DFT results

| Compound | Case | Functional | Remark | Result |
|---|---|---|---|---|
| gas-phase reaction RuOF4 + CH3OH → RuO(CH3O)F3 + HF | - | ωB97X-D3(BJ) | - | entropy of the singlet transition state relative to the separated reactants at 298 K and 1 bar -164.3 J/(mol K); vibrational zero-point component of Δ‡H on the singlet PES referenced to the separated reactants -3.3 kJ/mol |
| an In vacancy near the interface of Al2O3 on In-terminated InP(001) | 6.5 Å into the InP from interface 1, the upper cation-terminated (001) face of InP against Al2O3, at a site bonded to 4 P, Fermi level at the VBM of InP, against tetragonal In | r2SCAN meta-GGA | one site in one model; the defect moves or rebonds away from this site; not checked against measurements | formation energy for a defect charge of 0 3.58 eV; formation energy for a defect charge of -1 4.67 eV |